Simulation summary

Calculations on ScLiK2Cl6 (I4/m) with SCAN+rVV10 yield a computed widest DOS gap near the Fermi level EF of 4.403 eV and a computed gap between the highest occupied and lowest unoccupied levels of 4.403 eV.
Calculations on a substitutional antimony impurity at the sulfur site in sodium hydrosulfide (R3m) (1-in-12 replacement) with mBEEF yield a computed widest DOS gap near the Fermi level EF of 2.592 eV and a computed gap between the highest occupied and lowest unoccupied levels of 0.000 eV.